Q: What does r²SCAN+U give for CaTi2O4 (space group Pnma, #62)?
A: The convex hull distance ΔE_hull is 15 meV atom⁻¹ and the theoretical density is 4.28 g/cm³.

Q: What does r2SCAN meta-GGA give for Zr4Fe3Rh (space group Pmmm, #47)?
A: The ΔE_f is -0.24 eV atom⁻¹.

Q: What does r²SCAN+U+rVV10 give for Tl2MnCl3F (space group Immm)?
A: The Mn-projected spin moment magnitude from a calculation with spin-orbit coupling is 4.11 μ_B.

Q: What does r2SCAN meta-GGA give for Cs3KOs2O8 (space group P-3m1, #164)?
A: The O 2p PDOS per atom integrated over occupied states is 4.9 and the oxygen 2p band centre (filled states only, valence band top at zero) is -4.51 eV.

Q: What does r2SCAN meta-GGA give for C36 MgNi2 (space group P63/mmc)?
A: The bulk modulus is 138 GPa.

Task: estimate the r²SCAN+rVV10 result for C14H16N4O4Sn (space group P-1, #2).
Answer: mean Bader charge on nitrogen atoms 0.03 e, mean Bader charge on hydrogen atoms 0.06 e, mean Bader charge on tin atoms 2.10 e, mean Bader charge on carbon atoms -0.03 e and mean Bader charge on oxygen atoms -0.69 e

Task: estimate the r2SCAN meta-GGA result for TaMoRh6 (space group P4/mmm).
Answer: DOS at the Fermi level 0.58 per eV per atom

Task: estimate the r²SCAN+rVV10 result for La2Pd2Bi (space group P4/mbm, #127).
Answer: size of the Pd NMR quadrupolar coupling C_Q 198 MHz, highest Pd NQR frequency 59.2 MHz, electric field gradient V_zz at Bi -46.9 ×10²¹ V/m², asymmetry parameter of the electric field gradient at Bi 0.00, size of the Bi NMR quadrupolar coupling C_Q 479 MHz and highest Bi NQR frequency 79.8 MHz

Q: What does r²SCAN+rVV10 give for Ga2HfBr4Cl2 (space group C2/m, #12)?
A: The nearest-neighbour bond length d(Hf–Cl) is 2.42 Å, the nearest-neighbour bond length d(Hf–Br) is 2.62 Å and the nearest-neighbour bond length d(Ga–Br) is 2.95 Å.

Task: estimate the r2SCAN meta-GGA result for Ir2CuGa (space group Fm-3m, #225).
Answer: DOS at the Fermi level 0.90 per eV per atom

Q: What does r²SCAN+rVV10 give for Cs2N2S (space group C2/c)?
A: The m*_h (2° off [101]) is 2.3 m₀, the m*_h (2° off [10−1]) is 2.7 m₀ and the b-axis hole effective mass is 2.9 m₀.

Task: estimate the r2SCAN meta-GGA result for CsNaLiSb (space group P21/m, #11).
Answer: band gap E_g neglecting spin-orbit coupling (r2SCAN) 1.11 eV

Q: What does r2SCAN meta-GGA give for Sc4Cr2Ga3C3 (space group C2/c)?
A: The calculated E_gap is 0.00 eV.

Task: estimate the r²SCAN+rVV10 result for TaMo4S10 (space group P1, #1).
Answer: avg. Bader vol. (Ta) 12.0 Å^3, avg. Bader vol. (Mo) 12.6 Å^3 and avg. Bader vol. (S) 20.9 Å^3

Q: What does r²SCAN+U give for Cs2KMnF6 (space group I4/mmm)?
A: The B/G ratio is 2.11, the longitudinal sound velocity v_L is 3.86 km/s, the shear wave velocity is 2.08 km/s, the Debye-averaged speed of sound is 2.32 km/s, the Θ_D is 262 K and the minimal lattice thermal conductivity (k_min) is 0.64 W/mK.

Q: What does r2SCAN meta-GGA give for Li2PdPb2 (space group Fddd, #70)?
A: The electric field gradient V_zz at Li is 0.07 ×10²¹ V/m², the asymmetry parameter of the electric field gradient at Li is 0.77, the size of the Li NMR quadrupolar coupling C_Q is 0.069 MHz, the highest Li NQR frequency is 0.038 MHz, the electric field gradient V_zz at Pd is -0.34 ×10²¹ V/m² and the asymmetry parameter of the electric field gradient at Pd is 0.12.

Task: estimate the r2SCAN meta-GGA result for LaFe2Si2 (space group I4/mmm, #139).
Answer: R(450 nm) 45 %, R(550 nm) 45 %, R(633 nm) 49 % and R(650 nm) 48 %

Q: What does r²SCAN shifted to the HSE06 gap give for Fr2Ga2Sb2O7 (space group P-3m1, #164)?
A: The n_⊥c (λ = 589 nm) is 1.86 and the index of refraction along c at a wavelength of 589 nm is 1.80.

Task: estimate the r2SCAN meta-GGA result for La3ZrIn12 (space group P4/mmm, #123).
Answer: mean Bader charge on lanthanum atoms 1.22 e, mean Bader charge on zirconium atoms 1.13 e and mean Bader charge on indium atoms -0.40 e

Task: estimate the r2SCAN meta-GGA result for MgMn3Ru3As4 (space group P-6m2, #187).
Answer: saturation magnetization 0.67 T and spin polarization ratio at the Fermi level 36 %

Q: What does r²SCAN+U give for Fe(PO4)F (space group C2/c, #15)?
A: The nearest-neighbour bond length d(P–O) is 1.52 Å, the nearest-neighbour bond length d(Fe–O) is 1.92 Å and the nearest-neighbour bond length d(Fe–F) is 1.95 Å.

Q: What does r2SCAN meta-GGA give for Li3LaNp2S6 (space group C2/m, #12)?
A: The net spin moment is 0.00 μB per atom.

Q: What does r2SCAN meta-GGA give for BaNiCuAs2 (space group I-4m2, #119)?
A: The stiffness coefficient c11 is 134 GPa, the stiffness coefficient c12 is 19.9 GPa, the stiffness coefficient c13 is 52.3 GPa, the stiffness coefficient c33 is 75.3 GPa, the stiffness coefficient c44 is 38.3 GPa and the stiffness coefficient c66 is 24.2 GPa.

Task: estimate the r2SCAN meta-GGA result for Pt6Zn2B (space group Fm-3m, #225).
Answer: Pt 5d PDOS per atom integrated over occupied states 9.0, occupied Pt 5d band center relative to the Fermi level -3.32 eV, Zn 3d PDOS per atom integrated over occupied states 10, occupied Zn 3d band center relative to the Fermi level -7.01 eV, B 2p PDOS per atom integrated over occupied states 2.6 and occupied B 2p band center relative to the Fermi level -5.98 eV